First-principles data

crystal & system & theory & remark & energy of segregation from the same kind of site in bulk TiSi$_{2}$ to the most stable site (negative if bound) [eV] \\
\hline
Mo in place of Si at the (131) twin boundary in C54-phase TiSi$_{2}$ & 1.37 solute atoms per nm², axes named a < b < c & DFT (PBEsol) & not checked against measurements & -0.99 \\